Calculated properties

[r²SCAN+rVV10] Ba2Au3InBi4 (P-4m2, no. 115): permittivity at 633 nm (ε1) = 0.67, permittivity at 633 nm (ε2) = 18
[r2SCAN meta-GGA] LiPdAu2O4 (C2/m): permittivity at 633 nm (ε1) = 6.8, permittivity at 633 nm (ε2) = 7.6
[r2SCAN meta-GGA] Cu5Si (Cm, no. 8): permittivity at 633 nm (ε1) = -15, permittivity at 633 nm (ε2) = 17
[r2SCAN meta-GGA] CaLaAuIn (F-43m, no. 216): permittivity at 633 nm (ε1) = -5.9, permittivity at 633 nm (ε2) = 19
[r2SCAN meta-GGA] YPd2Sn2 (P4/nmm, no. 129): permittivity at 633 nm (ε1) = -6.3, permittivity at 633 nm (ε2) = 11
[r2SCAN meta-GGA] Ca3Cu4Si2 (C2/m, no. 12): permittivity at 633 nm (ε1) = -2.5, permittivity at 633 nm (ε2) = 19
[r2SCAN meta-GGA] MgHfPd3 (Cm, no. 8): permittivity at 633 nm (ε1) = 5.5, permittivity at 633 nm (ε2) = 17
[r2SCAN meta-GGA] Y2AlSn2 (P4/mbm): permittivity at 633 nm (ε1) = 5.3, permittivity at 633 nm (ε2) = 25
[r2SCAN meta-GGA] ordered NbW0.8Mo0.2 (P4/mmm, no. 123): permittivity at 633 nm (ε1) = -4.4, permittivity at 633 nm (ε2) = 19
[r2SCAN meta-GGA] MgZrAu (P-62m, no. 189): permittivity at 633 nm (ε1) = -9.0, permittivity at 633 nm (ε2) = 20
[r2SCAN meta-GGA] W3Al (Pm-3n, no. 223): permittivity at 633 nm (ε1) = 9.4, permittivity at 633 nm (ε2) = 27
[r2SCAN meta-GGA] Y2In3Sn3 (Pmmm, no. 47): permittivity at 633 nm (ε1) = -17, permittivity at 633 nm (ε2) = 24
[r2SCAN meta-GGA] Sr2Rh2As (C2/c, no. 15): permittivity at 633 nm (ε1) = 0.95, permittivity at 633 nm (ε2) = 17
[r2SCAN meta-GGA] HfTi2 (P6/mmm, no. 191): permittivity at 633 nm (ε1) = 1.4, permittivity at 633 nm (ε2) = 29
[r²SCAN+rVV10] LiTl3Sb2Se6 (C2/m, no. 12): permittivity at 633 nm (ε1) = 16, permittivity at 633 nm (ε2) = 14
[r2SCAN meta-GGA] Ca4Pd3Si (Pmm2, no. 25): permittivity at 633 nm (ε1) = -3.0, permittivity at 633 nm (ε2) = 13
[r2SCAN meta-GGA] YNiCu (P-6m2, no. 187): permittivity at 633 nm (ε1) = -5.2, permittivity at 633 nm (ε2) = 21
[r²SCAN+rVV10] Ba2NiIrSi2 (P-4m2, no. 115): permittivity at 633 nm (ε1) = -1.2, permittivity at 633 nm (ε2) = 14
[r²SCAN+rVV10] Sc2SbTe (P4/mmm, no. 123): permittivity at 633 nm (ε1) = 5.6, permittivity at 633 nm (ε2) = 9.0
[r2SCAN meta-GGA] Mg3Pt3In2 (P63/mcm, no. 193): permittivity at 633 nm (ε1) = -16, permittivity at 633 nm (ε2) = 12
[r2SCAN meta-GGA] ordered SrSn1.5Ge0.5 (Pmm2, no. 25): permittivity at 633 nm (ε1) = 2.2, permittivity at 633 nm (ε2) = 14
[r2SCAN meta-GGA] Hf2Ni3Sn2 (R3m): permittivity at 633 nm (ε1) = 9.4, permittivity at 633 nm (ε2) = 18
[r2SCAN meta-GGA] La4Zn (I4/mmm, no. 139): permittivity at 633 nm (ε1) = -6.6, permittivity at 633 nm (ε2) = 23
[r²SCAN+U] LaCoRuO6 (P312, no. 149): permittivity at 633 nm (ε1) = 6.2, permittivity at 633 nm (ε2) = 8.7
[r2SCAN meta-GGA] ScHfCoRh (F-43m, no. 216): permittivity at 633 nm (ε1) = 4.8, permittivity at 633 nm (ε2) = 20
[r2SCAN meta-GGA] YPdAs (P-62m): permittivity at 633 nm (ε1) = 11, permittivity at 633 nm (ε2) = 17
[r2SCAN meta-GGA] MoMnRhGe (F-43m, no. 216): permittivity at 633 nm (ε1) = 18, permittivity at 633 nm (ε2) = 28
[r2SCAN meta-GGA] Nb4NiP (P4/mcc): permittivity at 633 nm (ε1) = 0.71, permittivity at 633 nm (ε2) = 33
[r2SCAN meta-GGA] Ca2MgPd (P4/mmm, no. 123): permittivity at 633 nm (ε1) = -9.1, permittivity at 633 nm (ε2) = 5.4
[r2SCAN meta-GGA] ordered Mg2In2.5Ga0.5 (P4/mmm, no. 123): permittivity at 633 nm (ε1) = -40, permittivity at 633 nm (ε2) = 22
[r2SCAN meta-GGA] Hf2Cu2Zn (P4/mbm, no. 127): permittivity at 633 nm (ε1) = -2.1, permittivity at 633 nm (ε2) = 21
[r²SCAN+rVV10] BaPdAs (P-6m2, no. 187): permittivity at 633 nm (ε1) = 4.4, permittivity at 633 nm (ε2) = 14